First-principles data

1. CuAu-ordered InGaSb2 in P-4m2: r2SCAN+D4 (remark: doubtful: it includes the strain energy of another functional's geometry) energy relative to the C222 phase -207.6 meV atom⁻¹